1. CaY2Cu (P4/mmm, No. 123): r²SCAN colour CIELAB (L*) 82, colour CIELAB (a*) -4, colour CIELAB (b*) 13, colour CIELAB (C*) 13
2. Ba2AgZn4In3 (P-4m2, No. 115): r²SCAN colour CIELAB (L*) 82, colour CIELAB (a*) 0.00, colour CIELAB (b*) 6, colour CIELAB (C*) 6
3. CaPd2Zn9 (I41/amd, No. 141): r²SCAN colour CIELAB (L*) 88, colour CIELAB (a*) 0.00, colour CIELAB (b*) 11, colour CIELAB (C*) 11
4. In3Ga2Bi4 (C2/m, No. 12): r2SCAN+rVV10 colour CIELAB (L*) 89, colour CIELAB (a*) 0.00, colour CIELAB (b*) 0.00, colour CIELAB (C*) 0.00